Simulation summary

harmonic transition-state theory on optB88-vdW//rev-vdW-DF2 predicts that the reaction Mo((CH3)3CN)* + O* → Mo(CH3C(CH2)(CH3)N)* + OH* on Mo(110) (remark: the same calculation in rev-vdW-DF2 missed its lab check on barriers; the barrier may be far too high, as the path may not begin at the reactant's lowest pose) has a common logarithm of the rate constant of the back reaction in s⁻¹ per site, at 300 °C and unit coverages of 5.3. harmonic transition-state theory on RPBE//rev-vdW-DF2 gives the reaction SiF3N(CH3)2* → N(CH3)2* + SiF3* on Si-terminated tetragonal MoSi2(112) a common logarithm of the rate constant of the back reaction in s⁻¹ per site, at 300 °C and unit coverages of -5.2 and a log10 of the probability of reaction per surface impingement from the gas at 300 °C of -15.2. harmonic transition-state theory on optB88-vdW//rev-vdW-DF2 predicts that the reaction Ru(cod)(CO)3* → Ru(cod)(CO)2* + CO* on Ru(0001) (cod: 1,5-cyclooctadiene) (remark: the same calculation in rev-vdW-DF2 missed its lab check on barriers; the saddle is mainly another motion than the bond's breaking) has a common logarithm of the rate constant of the back reaction in s⁻¹ per site, at 300 °C and unit coverages of 8.1 and a log10 of the probability of reaction per surface impingement from the gas at 300 °C of 0.0. harmonic transition-state theory on rev-vdW-DF2 gives the reaction SiN(CH3)2* + H* → HN(CH3)2* + Si* on Si-terminated C54-TiSi2(111) (remark: this method missed its lab check on barriers; the surface itself rearranges; the saddle is only one stage's, and another may be higher; DFT didn't follow the whole path) a common logarithm of the rate constant of the back reaction in s⁻¹ per site, at 300 °C and unit coverages of 5.7. harmonic transition-state theory on r2SCAN+rVV10//rev-vdW-DF2 predicts that the reaction AlFI* → AlI* + F* on Al/Co-terminated CoAl(110) (remark: the same calculation in rev-vdW-DF2 missed its lab check on barriers; the slab's lower magnetic state isn't used) has a common logarithm of the rate constant of the back reaction in s⁻¹ per site, at 300 °C and unit coverages of 11.1.